Calculated properties

crystal	system	theory	remark	result
silicon vacancy (V_Si) in the vicinity of the Si(001)-Si₂N₂O interface	2.1 Å into the Si from interface 2, at a site bonded to 4 Si, Fermi level at the VBM of Si, against Si	HISS	one site in one model; not checked against measurements	formation energy (charge +2) 1.75 eV; formation energy (charge +1) 1.64 eV; formation energy (charge 0) 2.14 eV; formation energy (charge -1) 3.50 eV
SiH₃SiH₂SiH₂(ads) on Si-terminated t-WSi₂(112) with preadsorbed Si (9.6 nm⁻²)	1.24 nm² cell	optB88-vdW//rev-vdW-DF2	the same calculation in rev-vdW-DF2 missed its lab check on clean surfaces; the surface itself rearranges	formation energy (against SiH4(g) and H2(g)) -1.07 eV; change in adsorption energy from the clean surface (positive if weaker) 0.03 eV
interstitial O near the interface of orthorhombic Hf0.5Zr0.5O2(100) on amorphous Al2O3	0.6 Å into the orthorhombic Hf0.5Zr0.5O2 from interface 1, bonded to 1 Hf + 1 O + 1 Zr at charge 0, bonded to 2 Al + 1 Hf + 1 Zr at charge -2, Fermi level at the VBM of orthorhombic Hf0.5Zr0.5O2, against O2 molecules	HSE06	one site in one model; not checked against measurements	formation energy (charge 0) 1.11 eV
SiH₂CH₃ on Ni-terminated δ-Ni₂Si(100) (b < a < c setting) with 13.4 Si nm⁻² preadsorbed	1.05 nm² cell	RPBE//rev-vdW-DF2	the same calculation in rev-vdW-DF2 missed its lab check on clean surfaces; the surface itself rearranges	formation energy (against CH4(g), SiH4(g) and H2(g)) -0.18 eV; change in adsorption energy from the clean surface (positive if weaker) 0.76 eV
SiOCH₃ adsorbed on silicon-terminated ZrSi₂(021) (lattice axes c < a < b)	-	RPBE//rev-vdW-DF2	the same calculation in rev-vdW-DF2 missed its lab check	formation energy (against CH4(g), H2O(g), SiH4(g) and H2(g)) 0.15 eV
CH3C(CH2)N adsorbed on Si-terminated CoSi2(111) precovered with 2.7 Co per nm²	1.12 nm² cell	r2SCAN+rVV10//rev-vdW-DF2	the same calculation in rev-vdW-DF2 missed its lab check on clean surfaces; may include the slab's own magnetism	formation energy (against CH4(g), NH3(g) and H2(g)) 2.75 eV; change in adsorption energy from the clean surface (positive if weaker) 0.40 eV
CH₃CH(CH₃)NCHCHNC(CH₃)CH₃ adsorbed on the (101̄1) facet of Ni₂Al₃ with Al as the terminating layer	-	rev-vdW-DF2	this method missed its lab check	formation energy (against CH4(g), NH3(g) and H2(g)) 4.78 eV
CH₂CCHC/Ir(100)	-	RPBE//rev-vdW-DF2	the same calculation in rev-vdW-DF2 missed its lab check	formation energy (against CH4(g) and H2(g)) 4.98 eV
COOH adsorbed on Hf/N-terminated HfN(100)	-	r2SCAN+rVV10//rev-vdW-DF2	the same calculation in rev-vdW-DF2 missed its lab check	formation energy (against H2O(g), CH4(g) and H2(g)) 0.50 eV
Ga_Al near the Al₂O₃/GaN(0001) interface	4.8 Å into the amorphous Al2O3 from interface 1, the Ga face, (0001), of GaN against Al2O3, at a site bonded to 4 O, Fermi level at the VBM of GaN, against α-Ga and fcc Al	HISS	one site in one model; a hybrid's energy for a metal is a doubtful reference; not checked against measurements	formation energy (charge 0) 2.88 eV; formation energy (charge -1) 7.29 eV; formation energy (charge -2) 10.75 eV
SiHI₂ on Co/Si-terminated CoSi(100) with preadsorbed Cp (1.9 nm⁻²)	1.56 nm² cell	r2SCAN+rVV10//rev-vdW-DF2	the same calculation in rev-vdW-DF2 missed its lab check on clean surfaces; the slab's lower magnetic state isn't used	formation energy (against HI(g), SiH4(g) and H2(g)) -3.91 eV
AlCl₂/Rh(100)	-	RPBE//rev-vdW-DF2	the same calculation in rev-vdW-DF2 missed its lab check; some starts fell apart, so it may be short-lived	formation energy (against Al(s), HCl(g) and H2(g)) -3.48 eV
an Al vacancy near the interface of SiO2 on the polar faces of Al0.25Ga0.75N	5.8 Å into the Al0.25Ga0.75N from interface 1, the metal face, (0001), of Al0.25Ga0.75N against SiO2, at a site bonded to 4 N, Fermi level at the VBM of Al0.25Ga0.75N, against fcc Al	HSE06	one site in one model; not converged with the cell's size; a hybrid's energy for a metal is a doubtful reference; not checked against measurements	formation energy (charge -2) 13.11 eV
N substituting for O near the a-Al₂O₃/a-In₃GaZn₂O₈ interface	0.1 Å into the amorphous In3GaZn2O8 from interface 1, at a site bonded to 1 Al + 1 Ga + 1 In, Fermi level at the VBM of amorphous In3GaZn2O8, against N2 molecules and O2 molecules	HISS	one site in one model; includes a wider rearrangement of the stack; its depth differs with its charge; not checked against measurements	formation energy (charge +2) -0.07 eV
Si-terminated HfSi(210) (lattice constants b < c < a) with adsorbed SiHI	-	r2SCAN+rVV10//rev-vdW-DF2	the same calculation in rev-vdW-DF2 missed its lab check	formation energy (against SiH4(g), HI(g) and H2(g)) -2.00 eV
Mo(C₆H₆)(ads) on O-precovered Mo(321) with an O areal density of 16.2 × 10^14 cm⁻²	1.11 nm² cell	rev-vdW-DF2	this method missed its lab check on clean surfaces; an adsorbed state may be short-lived	formation energy (against Mo(s), CH4(g) and H2(g)) 5.02 eV
Al(CH₃)₂ on Al-precovered (17.2 nm⁻²), Al-terminated Al₃Ta(110)	1.4 nm² cell	optB88-vdW//rev-vdW-DF2	the same calculation in rev-vdW-DF2 missed its lab check on clean surfaces	formation energy (against Al(s), CH4(g) and H2(g)) 0.55 eV; change in adsorption energy from the clean surface (positive if weaker) 0.00 eV
interstitial H near the interface of Al2SiO5 on GaN(0001)	1.8 Å into the amorphous Al2SiO5 from interface 1, the Ga face, (0001), of GaN against Al2SiO5, bonded to 1 O at charge +1, bonded to 1 Si at charge -1, Fermi level at the VBM of GaN, against H2 molecules	HISS	one site in one model; the H stays a proton, with its electrons on the stack's own atoms; not checked against measurements	formation energy (charge 0) 2.04 eV
O interstitial near the interface of noncrystalline SiO₂ on noncrystalline InGaZnO₄ (model 2)	4.0 Å into the amorphous InGaZnO4 from interface 2, bonded to 2 In + 1 Zn at charge +2, bonded to 2 In + 1 Zn at charge -2, Fermi level at the VBM of amorphous InGaZnO4, against O2 molecules	r2SCAN	one site in one model; the defect moves or rebonds away from this site; not checked against measurements	formation energy (charge +1) 0.02 eV; formation energy (charge 0) 0.28 eV
N substituting for O near the a-HfO₂/a-InGa₃Zn₂O₈ interface	6.4 Å into the amorphous InGa3Zn2O8 from interface 1, at a site bonded to 2 Ga + 1 In, Fermi level at the VBM of amorphous InGa3Zn2O8, against N2 molecules and O2 molecules	HISS	one site in one model; not checked against measurements	formation energy (charge +1) 2.52 eV; formation energy (charge 0) 4.53 eV; formation energy (charge -1) 6.85 eV
substitutional P on the Si site near the Si₃N₄ surface covered with SiO₂	0.9 Å into the amorphous SiO2 from interface 2, at a site bonded to 1 N + 3 O, Fermi level at the VBM of amorphous Si3N4, against black P and Si	HSE06	one site in one model; not checked against measurements	formation energy (charge +1) 1.08 eV; formation energy (charge 0) 3.70 eV; formation energy (charge -1) 5.96 eV
Cl at an interstitial site in amorphous InGaZnO₄ formed by cooling at 3 K/ps	at a site where it rests at charge -1 as a chloride ion, with Cl bonded to Ga at 2.41 Å, Zn at 2.42 Å, Fermi level at the conduction band minimum, against ½Cl2	r2SCAN	a learned potential made the glass; not checked against measurements; one site in one model; includes a lasting rearrangement of the glass	formation energy (charge -1) -1.05 eV
atomic O adsorbed on Ru(0001) precovered with 1.9 (MeCp) per nm²	1.59 nm² cell	optB88-vdW//rev-vdW-DF2	the same calculation in rev-vdW-DF2 missed its lab check on clean surfaces	formation energy (against H2O(g) and H2(g)) -0.67 eV
O_i in a-In-Ga-O (In:Ga = 1:5)	at a site where it rests at charge 0 as a peroxide ion, with O bonded to Ga at 2.00 Å, Ga at 2.02 Å, and O bonded to Ga at 1.86 Å, In at 2.52 Å, Fermi level at the conduction band minimum, against ½O2	HISS	a learned potential made the glass; not checked against measurements, and a related check on crystals missed; a single hole may be bound too weakly; one site in one model; includes a lasting rearrangement of the glass	formation energy (charge -1) -0.01 eV